BaCdBO3 [R-3m, no. 166]; HSE06+D3; V/N: 17.6 A^3/atom
HfSiTe4 [Cmc21, no. 36]; a calculation of effective masses (r2SCAN on HSE06+D3's structure, without spin-orbit coupling); effective hole mass mh* along the direction of smallest mass: 0.43 m_0; hole effective mass in the heaviest direction: 0.98 m_0; splitting between the top two valence bands at the VBM: 0.33 eV; minimum interband spacing to the next-higher band over near-edge electron states: 0.00 eV; smallest energy separation to the next band among states near the valence band maximum: 0.22 eV
RbSO3Br [P-3m1, no. 164]; r²SCAN; maximum phonon frequency ω_max at the Gamma point (no NAC): 1258 cm^-1
CuSn3As4 [P-43m, no. 215]; r2SCAN+rVV10; V/N: 26.8 A^3/atom
LiCl3 [Pnma, no. 62]; a learned potential, harmonic, on a structure that the potential relaxed and DFT didn't; lowest Γ-point optical phonon frequency from a machine-learned potential (negative if imaginary): -20 cm^-1; highest zone-centre mode wavenumber from an ML force field neglecting LO/TO splitting: 544 cm^-1; phonon ω_min over cell-doubling q (ML potential, < 0 if imaginary): -18 cm^-1; frequency of the most unstable phonon mode with a machine-learned interatomic potential (negative, or 0 if all modes are stable): -20 cm^-1; highest phonon wavenumber calculated with a machine-learning force field: 546 cm^-1
Hg2PCl2 [C2/m, no. 12]; r2SCAN+rVV10; volumetric mass density: 7.09 g/cm³; decomposition energy (negative if stable): -15 meV atom⁻¹; E_coh per atom: 2.16 eV atom⁻¹
LiSi2As3 [Cc, no. 9]; r²SCAN; V/N: 21.4 A^3/atom
PbInAlSe3 [P3m1, no. 156]; optB86b-vdW; V/N: 25.4 A^3/atom
Y2O2Se [P-3m1, no. 164]; r2SCAN+rVV10; magnetic moment: 0.00 Bohr magnetons per atom
chalcopyrite ZnSiAs2 [I-42d]; PBEsol, harmonic; PBEsol frequency of the lowest zone-center optical mode (imaginary given as negative): 72 cm^-1; highest Γ-point phonon frequency without LO-TO splitting (PBEsol): 390 cm^-1; lowest phonon frequency at cell-doubling q-points (PBEsol, negative if imaginary): 60 cm^-1; PBEsol minimum phonon frequency ω_min (negative if imaginary, otherwise set to 0): 0 cm^-1; phonon ω_max (PBEsol): 411 cm^-1; centroid of the PBEsol phonon density of states: 211 cm^-1
KSnF3 [R3c]; r²SCAN; volumetric mass density: 3.62 g/cm³; E_coh per atom: 4.02 eV atom⁻¹
Cr4NbN5 [P-6m2, no. 187]; r²SCAN; V/N: 9.3 A^3/atom